Relaxed structures from a DFT study of Pt on Zr's site in HfZrO4 (P21)

They can include metastable forms and reference structures, such as a clean host or a free molecule. Learned potentials proposed many of the starting structures, and made any amorphous part.

A periodic cell (Hf32O128PtZr31), relaxed in r2SCAN:
192
Lattice="10.1016 -10.1551 -0.0009 -10.1016 -10.1551 0.0009 -10.097 0 -10.5312" pbc="T T T"
Hf -13.972 -15.221 -10.351
Hf -19.003 -10.2 -10.418
Hf -13.964 -10.165 -10.359
Hf -3.879 -10.158 -10.361
Hf -8.927 -10.146 -10.364
Hf -13.982 -5.07 -10.358
Hf -8.928 -5.067 -10.352
Hf -8.943 -15.227 -10.332
O -7.91 -17.096 -9.875
O -12.944 -11.958 -9.833
O -2.855 -11.953 -9.829
O -7.9 -11.938 -9.84
O -12.955 -6.873 -9.826
O -7.892 -6.866 -9.822
O -2.818 -6.849 -9.824
O -7.898 -1.817 -9.844
O -10.249 -19.024 -9.37
O -10.316 -13.967 -9.335
O -5.25 -13.964 -9.332
O -15.349 -8.896 -9.327
O -10.292 -8.873 -9.334
O -5.243 -8.885 -9.337
O -10.3 -3.792 -9.323
O -5.246 -3.809 -9.333
O -5.241 -16.505 -9.149
O -15.312 -11.441 -9.122
O -10.286 -11.413 -9.134
O -5.23 -11.421 -9.123
O -0.188 -11.402 -9.149
O -10.285 -6.335 -9.108
O -5.225 -6.345 -9.129
O -10.165 -16.49 -8.996
O -7.941 -19.772 -8.561
O -12.992 -14.535 -8.599
O -7.941 -14.485 -8.628
O -2.896 -14.527 -8.607
O -12.992 -9.437 -8.613
O -7.942 -9.443 -8.609
O -2.875 -9.431 -8.627
O -7.952 -4.363 -8.596
Pt -8.853 -17.993 -8.335
Zr -13.941 -12.715 -8.054
Zr -8.926 -12.665 -8.066
Zr -3.874 -12.696 -8.056
Zr -13.975 -7.601 -8.066
Zr -8.917 -7.598 -8.062
Zr -3.87 -7.599 -8.059
Zr -8.919 -2.511 -8.065
Zr -6.293 -15.255 -7.749
Zr -11.257 -15.243 -7.682
Zr -16.27 -10.185 -7.708
Zr -11.281 -10.129 -7.73
Zr -6.234 -10.144 -7.732
Zr -1.18 -10.125 -7.734
Zr -11.286 -5.054 -7.724
Zr -6.24 -5.068 -7.732
O -7.309 -17.112 -7.264
O -12.257 -11.956 -7.188
O -7.214 -11.975 -7.191
O -2.153 -11.982 -7.195
O -12.279 -6.891 -7.179
O -7.209 -6.908 -7.184
O -2.198 -6.907 -7.179
O -7.191 -1.863 -7.188
O 0.217 -8.774 -6.778
O -4.889 -13.979 -6.681
O -9.918 -13.909 -6.673
O -14.951 -8.891 -6.667
O -9.92 -8.861 -6.669
O -4.855 -8.885 -6.67
O -9.92 -3.779 -6.663
O -4.887 -3.806 -6.67
O -4.93 -16.515 -6.478
O -9.904 -11.39 -6.467
O -4.852 -11.426 -6.464
O 0.196 -11.377 -6.472
O -9.917 -6.325 -6.454
O -4.864 -6.338 -6.456
O -14.942 -11.432 -6.45
O -0.008 -6.192 -6.264
O -7.267 -14.495 -5.973
O -2.215 -14.476 -5.966
O 2.883 -9.451 -5.962
O -12.3 -9.402 -5.962
O -7.246 -9.407 -5.966
O -2.165 -9.434 -5.977
O -7.255 -4.345 -5.954
O -2.245 -4.264 -5.97
Hf -6.288 -17.79 -5.47
Hf -11.275 -12.675 -5.438
Hf -6.231 -12.701 -5.448
Hf -1.171 -12.675 -5.44
Hf -11.281 -7.605 -5.432
Hf -6.223 -7.609 -5.431
Hf -1.174 -7.591 -5.424
Hf -6.227 -2.543 -5.429
Hf -8.946 -15.225 -5.079
Hf -3.903 -15.236 -5.112
Hf -3.866 -10.151 -5.103
Hf -13.977 -10.142 -5.087
Hf -8.924 -10.143 -5.097
Hf 1.196 -10.141 -5.109
Hf -8.933 -5.069 -5.089
Hf -3.88 -5.061 -5.095
O -2.864 -17.024 -4.576
O 2.196 -11.951 -4.57
O -7.896 -11.947 -4.567
O -2.846 -11.945 -4.566
O -7.903 -6.873 -4.561
O 2.184 -6.876 -4.569
O -2.846 -6.844 -4.553
O -2.84 -1.772 -4.549
O -5.248 -13.952 -4.074
O -0.205 -13.953 -4.065
O -10.296 -8.874 -4.072
O -5.238 -8.879 -4.071
O -0.172 -8.879 -4.105
O 4.841 -8.867 -4.075
O -5.249 -3.8 -4.061
O -0.21 -3.795 -4.061
O -5.248 -16.488 -3.87
O -10.275 -11.412 -3.863
O -5.223 -11.417 -3.866
O -0.178 -11.414 -3.87
O 4.869 -11.415 -3.858
O -5.241 -6.341 -3.858
O -0.183 -16.493 -3.848
O -0.165 -6.351 -3.755
O -2.905 -14.531 -3.354
O -2.88 -9.431 -3.359
O -2.9 -19.586 -3.339
O -7.94 -14.513 -3.324
O 2.151 -14.521 -3.337
O 2.162 -9.454 -3.346
O -7.937 -9.436 -3.34
O -2.9 -4.364 -3.331
Zr -3.895 -17.748 -2.813
Zr -8.916 -12.689 -2.804
Zr -3.863 -12.688 -2.804
Zr 1.178 -12.677 -2.798
Zr -8.916 -7.602 -2.795
Zr -3.861 -7.596 -2.806
Zr 1.191 -7.609 -2.777
Zr -3.868 -2.527 -2.795
Zr -6.235 -15.22 -2.467
Zr -1.195 -15.214 -2.469
Zr -6.225 -10.151 -2.478
Zr -11.291 -10.145 -2.486
Zr -1.181 -10.145 -2.481
Zr 3.867 -10.145 -2.467
Zr -6.24 -5.064 -2.462
Zr -1.185 -5.064 -2.453
O -2.169 -17.066 -1.934
O -7.211 -11.978 -1.92
O -2.154 -11.983 -1.931
O 2.893 -11.993 -1.923
O -7.212 -6.905 -1.908
O -2.167 -6.905 -1.906
O 2.898 -6.9 -1.918
O -2.162 -1.82 -1.917
O -4.871 -13.956 -1.406
O 0.182 -13.959 -1.4
O -9.921 -8.887 -1.427
O -4.864 -8.881 -1.407
O 0.171 -8.882 -1.413
O 5.235 -8.881 -1.405
O -4.88 -3.802 -1.401
O 0.18 -3.801 -1.394
O -4.85 -16.494 -1.195
O 0.164 -16.49 -1.162
O -9.909 -11.428 -1.214
O -4.851 -11.419 -1.202
O 0.196 -11.415 -1.204
O 5.24 -11.421 -1.193
O -4.845 -6.339 -1.211
O 0.19 -6.344 -1.158
O -2.209 -14.482 -0.709
O 2.843 -14.512 -0.685
O -7.238 -9.423 -0.695
O -2.202 -9.421 -0.704
O 2.842 -9.401 -0.706
O 7.915 -9.41 -0.692
O -2.21 -4.326 -0.687
O 2.852 -4.336 -0.69
Hf -1.203 -17.766 -0.202
Hf -6.211 -12.701 -0.173
Hf -1.173 -12.688 -0.173
Hf 3.869 -12.697 -0.162
Hf -6.178 -7.628 -0.187
Hf -1.181 -7.612 -0.163
Hf 3.877 -7.608 -0.167
Hf -1.184 -2.535 -0.165

A periodic cell (Hf32O128PtZr31, charge +2, atomic moments summing to 1.8 μB), relaxed in r2SCAN:
192
Lattice="10.1016 -10.1551 -0.0009 -10.1016 -10.1551 0.0009 -10.097 0 -10.5312" pbc="T T T"
Hf -19.008 -10.216 -10.456
Hf -13.979 -15.212 -10.352
Hf -8.955 -15.197 -10.361
Hf -13.964 -10.171 -10.357
Hf -3.902 -10.158 -10.36
Hf -8.934 -10.15 -10.364
Hf -13.978 -5.06 -10.365
Hf -8.939 -5.061 -10.351
O -7.948 -17.147 -9.887
O -12.945 -11.948 -9.829
O -7.907 -11.946 -9.834
O -2.858 -11.945 -9.829
O -13 -6.869 -9.827
O -7.893 -6.852 -9.823
O -2.787 -6.821 -9.818
O -7.892 -1.785 -9.835
O -10.21 -18.966 -9.398
O -10.327 -13.988 -9.334
O -5.256 -13.953 -9.314
O -15.368 -8.904 -9.326
O -10.298 -8.875 -9.344
O -5.246 -8.879 -9.336
O -10.311 -3.774 -9.318
O -5.255 -3.807 -9.334
O -0.192 -11.37 -9.164
O -5.333 -16.521 -9.131
O -15.317 -11.442 -9.117
O -10.291 -11.425 -9.134
O -5.228 -11.415 -9.127
O -10.305 -6.331 -9.102
O -5.22 -6.341 -9.127
O -10.058 -16.459 -8.892
O -2.848 -9.403 -8.656
O -7.978 -19.724 -8.574
O -13.004 -14.52 -8.603
O -7.935 -14.516 -8.635
O -2.912 -14.522 -8.607
O -13.001 -9.418 -8.613
O -7.949 -9.441 -8.613
O -7.961 -4.344 -8.596
Pt -8.856 -17.951 -8.341
Zr -8.929 -12.666 -8.06
Zr -3.85 -12.665 -8.057
Zr -13.985 -7.606 -8.067
Zr -8.926 -7.594 -8.066
Zr -3.876 -7.59 -8.056
Zr -8.929 -2.5 -8.067
Zr -13.945 -12.715 -8.049
Zr -6.224 -15.141 -7.759
Zr -16.272 -10.192 -7.711
Zr -11.285 -10.127 -7.74
Zr -6.24 -10.138 -7.736
Zr -1.181 -10.112 -7.739
Zr -6.255 -5.063 -7.734
Zr -11.293 -5.04 -7.716
Zr -11.294 -15.225 -7.647
O -7.517 -17.148 -7.267
O -7.205 -11.992 -7.198
O -12.265 -11.944 -7.181
O -2.142 -11.949 -7.197
O -12.321 -6.862 -7.167
O -7.222 -6.9 -7.18
O -2.201 -6.891 -7.175
O -7.21 -1.835 -7.181
O 0.234 -8.716 -6.814
O -4.864 -13.954 -6.675
O -9.923 -13.9 -6.667
O -14.97 -8.879 -6.661
O -9.934 -8.85 -6.679
O -4.85 -8.88 -6.677
O -9.926 -3.759 -6.657
O -4.901 -3.799 -6.667
O -5.033 -16.506 -6.486
O -14.96 -11.419 -6.455
O -9.902 -11.381 -6.48
O -4.853 -11.417 -6.466
O 0.196 -11.347 -6.476
O -4.871 -6.335 -6.456
O -9.938 -6.315 -6.447
O -0.03 -6.171 -6.24
O -7.263 -14.503 -6.001
O -2.225 -14.452 -5.966
O -12.308 -9.395 -5.972
O -7.248 -9.405 -5.975
O -2.154 -9.418 -5.99
O 2.874 -9.422 -5.977
O -7.267 -4.336 -5.951
O -2.257 -4.25 -5.969
Hf -6.238 -17.821 -5.379
Hf -11.27 -12.661 -5.439
Hf -6.226 -12.687 -5.438
Hf -1.166 -12.662 -5.434
Hf -11.292 -7.602 -5.433
Hf -6.228 -7.607 -5.433
Hf -1.183 -7.579 -5.41
Hf -6.235 -2.543 -5.428
Hf -8.948 -15.203 -5.081
Hf -3.897 -15.238 -5.11
Hf -13.963 -10.156 -5.088
Hf -8.924 -10.137 -5.11
Hf -3.862 -10.145 -5.109
Hf 1.208 -10.149 -5.094
Hf -8.938 -5.067 -5.083
Hf -3.897 -5.057 -5.092
O -2.89 -17.026 -4.586
O -7.894 -11.944 -4.569
O -2.84 -11.931 -4.563
O 2.197 -11.937 -4.559
O -7.907 -6.87 -4.553
O 2.194 -6.866 -4.619
O -2.844 -6.826 -4.55
O -2.837 -1.76 -4.545
O -5.25 -13.96 -4.079
O -0.214 -13.948 -4.056
O -10.3 -8.876 -4.09
O -5.235 -8.88 -4.078
O -0.159 -8.877 -4.123
O 4.849 -8.877 -4.062
O -5.259 -3.798 -4.058
O -0.219 -3.795 -4.061
O -5.256 -16.502 -3.86
O -10.271 -11.416 -3.879
O -5.221 -11.42 -3.873
O -0.176 -11.412 -3.869
O 4.868 -11.417 -3.858
O -5.252 -6.34 -3.856
O -0.189 -16.496 -3.829
O -0.153 -6.348 -3.75
O -2.913 -14.537 -3.36
O -7.936 -9.429 -3.353
O -2.871 -9.409 -3.374
O 2.181 -9.433 -3.356
O -2.901 -19.578 -3.348
O -7.94 -14.507 -3.335
O 2.147 -14.515 -3.333
O -2.91 -4.361 -3.332
Zr -3.906 -17.753 -2.804
Zr -8.919 -12.694 -2.804
Zr -3.865 -12.689 -2.806
Zr 1.172 -12.677 -2.794
Zr -8.922 -7.616 -2.802
Zr -3.861 -7.588 -2.813
Zr 1.177 -7.613 -2.768
Zr -3.877 -2.534 -2.792
Zr -6.241 -15.212 -2.46
Zr -1.199 -15.204 -2.47
Zr -11.3 -10.168 -2.521
Zr -6.228 -10.158 -2.494
Zr 3.861 -10.158 -2.455
Zr -1.192 -10.148 -2.482
Zr -6.248 -5.062 -2.462
Zr -1.191 -5.068 -2.457
O -2.179 -17.065 -1.957
O -7.223 -11.967 -1.917
O -2.158 -11.982 -1.931
O 2.887 -11.99 -1.916
O -7.24 -6.889 -1.879
O -2.175 -6.899 -1.902
O 2.89 -6.894 -1.933
O -2.168 -1.827 -1.923
O -9.94 -8.911 -1.455
O -4.879 -13.952 -1.405
O 0.184 -13.966 -1.395
O -4.872 -8.877 -1.412
O 0.157 -8.881 -1.424
O 5.227 -8.887 -1.403
O -4.891 -3.802 -1.391
O 0.169 -3.808 -1.395
O -4.852 -16.497 -1.192
O -9.913 -11.44 -1.229
O -4.857 -11.416 -1.205
O 0.191 -11.42 -1.205
O 5.234 -11.424 -1.192
O -4.848 -6.338 -1.211
O 0.138 -16.506 -1.121
O 0.18 -6.349 -1.146
O -2.221 -14.471 -0.722
O 2.839 -14.506 -0.679
O -7.249 -9.416 -0.711
O -2.213 -9.418 -0.708
O 2.83 -9.396 -0.709
O 7.894 -9.421 -0.72
O -2.224 -4.321 -0.686
O 2.838 -4.324 -0.696
Hf -1.27 -17.809 -0.266
Hf -6.213 -12.697 -0.173
Hf -1.182 -12.688 -0.172
Hf 3.86 -12.691 -0.164
Hf -6.153 -7.649 -0.221
Hf -1.2 -7.61 -0.161
Hf 3.869 -7.605 -0.167
Hf -1.19 -2.531 -0.172

A periodic cell (Hf32O128PtZr31, charge +4, atomic moments summing to 1.8 μB), relaxed in r2SCAN with forces of up to 0.15 eV/Å left:
192
Lattice="10.1016 -10.1551 -0.0009 -10.1016 -10.1551 0.0009 -10.097 0 -10.5312" pbc="T T T"
Hf -19.048 -10.198 -10.464
Hf -14.016 -15.203 -10.369
Hf -8.868 -15.17 -10.419
Hf -13.977 -10.161 -10.354
Hf -8.929 -10.179 -10.358
Hf -13.974 -5.072 -10.362
Hf -8.944 -5.068 -10.358
Hf -3.924 -10.175 -10.35
O -7.925 -1.788 -9.854
O -7.908 -11.975 -9.818
O -2.86 -11.951 -9.822
O -12.954 -11.939 -9.82
O -12.992 -6.886 -9.835
O -7.897 -6.859 -9.828
O -7.993 -17.078 -9.741
O -2.71 -6.754 -9.748
O -10.212 -18.851 -9.317
O -10.345 -14.155 -9.329
O -5.254 -13.958 -9.315
O -15.382 -8.894 -9.305
O -10.308 -8.913 -9.344
O -5.239 -8.87 -9.316
O -10.314 -3.77 -9.319
O -5.282 -3.799 -9.33
O -0.195 -11.335 -9.162
O -5.312 -16.519 -9.125
O -10.289 -11.503 -9.115
O -15.348 -11.425 -9.129
O -5.231 -11.415 -9.121
O -10.301 -6.345 -9.122
O -5.201 -6.344 -9.126
O -2.832 -9.377 -8.663
O -7.944 -19.732 -8.645
O -13.06 -14.464 -8.62
O -7.918 -14.523 -8.648
O -2.906 -14.534 -8.607
O -13.014 -9.448 -8.599
O -7.948 -9.45 -8.61
O -7.965 -4.353 -8.606
Pt -8.76 -18.045 -8.178
Zr -14.001 -12.662 -8.055
Zr -3.852 -12.683 -8.053
Zr -13.967 -7.612 -8.063
Zr -8.932 -7.611 -8.064
Zr -8.928 -2.512 -8.07
Zr -8.911 -12.712 -8.035
Zr -3.882 -7.594 -8.049
O -9.75 -16.437 -7.733
Zr -6.203 -15.167 -7.75
Zr -16.258 -10.184 -7.679
Zr -11.287 -10.163 -7.743
Zr -6.244 -10.138 -7.725
Zr -1.192 -10.143 -7.737
Zr -11.285 -5.058 -7.713
Zr -6.264 -5.068 -7.731
Zr -11.479 -15.118 -7.64
O -7.302 -17.233 -7.194
O -12.263 -12.004 -7.182
O -7.216 -11.986 -7.186
O -2.151 -11.948 -7.19
O -12.293 -6.891 -7.174
O -7.224 -6.913 -7.178
O -7.208 -1.846 -7.188
O -2.156 -6.864 -7.149
O -4.866 -13.957 -6.668
O -9.927 -8.88 -6.682
O -4.843 -8.885 -6.665
O 0.285 -8.809 -6.73
O -9.922 -3.778 -6.654
O -4.896 -3.804 -6.66
O -9.951 -13.952 -6.642
O -14.945 -8.883 -6.639
O -4.967 -16.5 -6.475
O -14.956 -11.422 -6.463
O -9.902 -11.411 -6.469
O -4.857 -11.42 -6.462
O 0.19 -11.374 -6.472
O -4.865 -6.346 -6.458
O -9.932 -6.336 -6.429
O 0.121 -6.295 -6.303
O -7.264 -14.482 -6.014
O -2.222 -14.462 -5.969
O 2.885 -9.469 -5.964
O -12.291 -9.432 -5.971
O -7.24 -9.414 -5.962
O -2.168 -9.414 -5.979
O -7.267 -4.349 -5.949
O -2.261 -4.283 -5.938
Hf -6.201 -17.823 -5.384
Hf -11.264 -12.651 -5.42
Hf -6.214 -12.681 -5.429
Hf -1.166 -12.684 -5.422
Hf -1.267 -7.662 -5.371
Hf -11.29 -7.628 -5.429
Hf -6.234 -7.618 -5.429
Hf -6.245 -2.548 -5.428
Hf -3.884 -15.24 -5.1
Hf -13.96 -10.163 -5.082
Hf -3.887 -10.161 -5.087
Hf 1.207 -10.173 -5.078
Hf -8.924 -10.147 -5.113
Hf -8.939 -5.081 -5.065
Hf -3.942 -5.069 -5.072
Hf -8.885 -15.126 -5.023
O -2.875 -17.036 -4.579
O -7.899 -11.962 -4.563
O -2.842 -11.938 -4.551
O -2.883 -6.865 -4.553
O 2.221 -6.829 -4.622
O 2.194 -11.954 -4.55
O -7.897 -6.885 -4.524
O -2.838 -1.772 -4.543
O -5.254 -13.967 -4.07
O -10.296 -8.89 -4.086
O -5.247 -8.888 -4.058
O -0.181 -8.89 -4.096
O -5.274 -3.806 -4.051
O -0.218 -13.966 -4.044
O 4.851 -8.896 -4.05
O -0.209 -3.781 -4.041
O -5.251 -16.511 -3.86
O -10.27 -11.42 -3.882
O -5.225 -11.422 -3.865
O -0.177 -11.423 -3.856
O 4.865 -11.429 -3.863
O -0.176 -6.332 -3.898
O -0.17 -16.512 -3.771
O -5.258 -6.351 -3.842
O -2.902 -19.586 -3.352
O -2.876 -9.417 -3.366
O 2.175 -9.414 -3.356
O -7.931 -14.501 -3.336
O -2.907 -14.542 -3.346
O 2.153 -14.514 -3.327
O -7.942 -9.438 -3.34
O -2.92 -4.383 -3.341
Zr -3.916 -17.769 -2.813
Zr -8.928 -12.674 -2.78
Zr -3.861 -12.696 -2.793
Zr 1.172 -12.684 -2.787
Zr -8.916 -7.644 -2.782
Zr -3.875 -7.609 -2.781
Zr 1.155 -7.613 -2.794
Zr -3.881 -2.541 -2.794
Zr -6.227 -15.226 -2.45
Zr -11.313 -10.193 -2.539
Zr -6.229 -10.16 -2.479
Zr -1.193 -10.166 -2.46
Zr 3.856 -10.161 -2.458
Zr -6.238 -5.057 -2.468
Zr -1.199 -5.068 -2.467
Zr -1.212 -15.22 -2.439
O -2.204 -17.079 -1.943
O -7.23 -11.952 -1.913
O -2.159 -11.994 -1.905
O 2.879 -11.975 -1.905
O -2.164 -6.905 -1.925
O 2.878 -6.913 -1.946
O -2.163 -1.861 -1.938
O -7.311 -6.826 -1.794
O -4.888 -13.958 -1.398
O 0.195 -13.981 -1.386
O -9.974 -8.923 -1.442
O -4.908 -8.869 -1.384
O 0.166 -8.89 -1.419
O 5.222 -8.892 -1.392
O -4.883 -3.806 -1.388
O 0.168 -3.815 -1.397
O -4.862 -16.505 -1.185
O -9.927 -11.445 -1.232
O -4.865 -11.416 -1.201
O 0.176 -11.438 -1.184
O 5.242 -11.425 -1.198
O 0.184 -6.35 -1.204
O -4.874 -6.346 -1.198
O 0.069 -16.514 -0.948
O -2.251 -14.46 -0.719
O 2.854 -14.451 -0.705
O 7.867 -9.485 -0.735
O -7.295 -9.368 -0.704
O -2.229 -9.405 -0.712
O 2.837 -9.419 -0.692
O -2.217 -4.338 -0.698
O 2.83 -4.331 -0.71
Hf -1.341 -17.887 -0.284
Hf -6.241 -12.692 -0.17
Hf -1.196 -12.721 -0.152
Hf 3.88 -12.669 -0.16
Hf -6.191 -7.628 -0.178
Hf -1.189 -7.621 -0.17
Hf 3.854 -7.624 -0.167
Hf -1.202 -2.545 -0.177

A periodic cell (Hf32O128PtZr31, charge -2), relaxed in r2SCAN:
192
Lattice="10.1016 -10.1551 -0.0009 -10.1016 -10.1551 0.0009 -10.097 0 -10.5312" pbc="T T T"
Hf -13.962 -15.244 -10.359
Hf -8.931 -15.186 -10.377
Hf -3.875 -10.153 -10.35
Hf -13.994 -10.146 -10.35
Hf -8.935 -10.11 -10.37
Hf -13.96 -5.071 -10.37
Hf -8.912 -5.063 -10.357
Hf -19.051 -10.148 -10.315
O -7.878 -16.947 -9.851
O -2.853 -11.957 -9.85
O -7.89 -11.852 -9.854
O -2.888 -6.911 -9.862
O -7.958 -1.975 -9.922
O -12.951 -11.945 -9.835
O -12.948 -6.877 -9.825
O -7.9 -6.882 -9.84
O -5.178 -13.947 -9.369
O -0.294 -8.979 -9.414
O -10.257 -13.928 -9.322
O -15.372 -8.873 -9.314
O -10.31 -8.861 -9.32
O -5.259 -8.881 -9.336
O -10.294 -3.816 -9.335
O -5.232 -3.811 -9.337
O -10.462 -16.476 -9.248
O -5.214 -16.48 -9.136
O -0.206 -11.464 -9.141
O -15.346 -11.429 -9.142
O -10.293 -11.393 -9.145
O -5.233 -11.422 -9.107
O -10.278 -6.338 -9.13
O -5.231 -6.345 -9.122
O -7.777 -14.261 -8.74
O -7.982 -20.03 -8.592
O -12.973 -14.52 -8.614
O -2.87 -14.523 -8.61
O -2.898 -9.453 -8.604
O -13.01 -9.447 -8.603
O -7.952 -9.423 -8.606
O -7.946 -4.412 -8.594
Pt -8.838 -16.882 -8.084
Zr -13.976 -12.681 -8.067
Zr -3.835 -12.671 -8.067
Zr -8.904 -12.634 -8.087
Zr -8.914 -7.589 -8.063
Zr -3.846 -7.622 -8.07
Zr -8.889 -2.506 -8.092
Zr -13.981 -7.596 -8.046
Zr -11.27 -15.222 -7.722
Zr -6.25 -15.21 -7.746
Zr -16.378 -10.165 -7.713
Zr -11.293 -10.129 -7.732
Zr -6.235 -10.129 -7.736
Zr -1.087 -10.072 -7.748
Zr -11.267 -5.056 -7.737
Zr -6.224 -5.066 -7.728
O -7.081 -17.065 -7.179
O -12.257 -11.983 -7.199
O -2.14 -11.968 -7.194
O -7.219 -11.93 -7.166
O -12.247 -6.91 -7.196
O -7.2 -6.91 -7.188
O -2.161 -6.887 -7.186
O -7.143 -1.94 -7.202
O -9.891 -13.938 -6.679
O -4.875 -13.948 -6.691
O -9.919 -8.868 -6.673
O -4.889 -8.873 -6.67
O -9.903 -3.8 -6.676
O -4.846 -3.813 -6.669
O -14.943 -8.869 -6.642
O -4.82 -16.485 -6.462
O -14.941 -11.426 -6.46
O -9.915 -11.394 -6.468
O -4.853 -11.411 -6.462
O 0.234 -11.434 -6.492
O 0.128 -8.929 -6.537
O -9.9 -6.336 -6.465
O -4.85 -6.344 -6.461
O 0.168 -6.326 -6.383
O -7.257 -14.472 -5.986
O -2.197 -14.479 -5.971
O -12.296 -9.413 -5.964
O -7.258 -9.394 -5.961
O -2.253 -9.39 -5.982
O -2.191 -4.319 -5.965
O 2.886 -9.445 -5.931
O -7.225 -4.368 -5.946
Hf -1.163 -12.67 -5.465
Hf -6.219 -17.78 -5.438
Hf -11.271 -12.677 -5.444
Hf -6.221 -12.678 -5.444
Hf -1.161 -7.652 -5.445
Hf -11.275 -7.605 -5.44
Hf -6.222 -7.603 -5.433
Hf -6.219 -2.543 -5.429
Hf -8.917 -15.203 -5.079
Hf -3.87 -15.222 -5.103
Hf -13.986 -10.143 -5.1
Hf -8.927 -10.142 -5.098
Hf -3.885 -10.146 -5.101
Hf 1.143 -10.101 -5.13
Hf -8.928 -5.06 -5.101
Hf -3.862 -5.083 -5.097
O -2.841 -17.02 -4.568
O 2.202 -11.957 -4.579
O -7.903 -11.947 -4.569
O -2.85 -11.949 -4.572
O -7.901 -6.866 -4.562
O -2.851 -6.875 -4.555
O 2.211 -6.859 -4.565
O -2.842 -1.793 -4.568
O -5.242 -13.951 -4.08
O -0.197 -13.941 -4.073
O -10.293 -8.869 -4.078
O -5.254 -8.874 -4.059
O 4.858 -8.879 -4.051
O -5.232 -3.807 -4.07
O -0.191 -3.783 -4.066
O -0.224 -8.857 -4.001
O -5.217 -16.496 -3.863
O -0.181 -16.485 -3.875
O -10.283 -11.408 -3.869
O -5.243 -11.414 -3.862
O -0.19 -11.397 -3.887
O 4.876 -11.418 -3.857
O -5.233 -6.34 -3.863
O -0.169 -6.322 -3.845
O -2.889 -19.592 -3.362
O 2.155 -14.512 -3.352
O -7.935 -14.504 -3.339
O -2.891 -14.517 -3.343
O -2.909 -9.452 -3.333
O -7.949 -9.448 -3.339
O 2.146 -9.432 -3.345
O -2.886 -4.367 -3.344
Zr -3.858 -17.763 -2.793
Zr -8.919 -12.659 -2.791
Zr -3.866 -12.672 -2.808
Zr 1.187 -12.659 -2.825
Zr -8.921 -7.593 -2.796
Zr -3.863 -7.598 -2.804
Zr 1.183 -7.594 -2.795
Zr -3.869 -2.526 -2.792
Zr -6.223 -15.224 -2.476
Zr -1.178 -15.215 -2.47
Zr -11.29 -10.139 -2.471
Zr -6.244 -10.133 -2.452
Zr -1.184 -10.127 -2.461
Zr 3.857 -10.139 -2.471
Zr -6.234 -5.059 -2.477
Zr -1.177 -5.059 -2.467
O -2.152 -17.046 -1.933
O -7.193 -11.983 -1.938
O -2.154 -11.983 -1.924
O 2.889 -11.977 -1.926
O -7.204 -6.903 -1.917
O -2.157 -6.901 -1.918
O 2.901 -6.901 -1.931
O -2.157 -1.836 -1.931
O -4.859 -13.957 -1.415
O 0.18 -13.935 -1.407
O -9.942 -8.861 -1.434
O -4.874 -8.871 -1.389
O 0.174 -8.861 -1.386
O 5.221 -8.879 -1.406
O -4.871 -3.804 -1.419
O 0.195 -3.796 -1.406
O -4.852 -16.491 -1.205
O 0.223 -16.476 -1.23
O -9.916 -11.404 -1.212
O -4.851 -11.411 -1.206
O 0.191 -11.397 -1.21
O 5.226 -11.421 -1.183
O -4.852 -6.338 -1.204
O 0.197 -6.329 -1.191
O -2.194 -14.484 -0.695
O 2.837 -14.469 -0.746
O -7.271 -9.386 -0.687
O -2.212 -9.408 -0.692
O 2.838 -9.383 -0.713
O 7.855 -9.422 -0.747
O 2.878 -4.374 -0.707
O -2.189 -4.334 -0.702
Hf -1.16 -17.798 -0.169
Hf -6.221 -12.709 -0.178
Hf -1.173 -12.678 -0.172
Hf -6.218 -7.611 -0.165
Hf -1.178 -7.599 -0.165
Hf 3.883 -7.603 -0.174
Hf -1.161 -2.526 -0.166
Hf 3.857 -12.7 -0.146
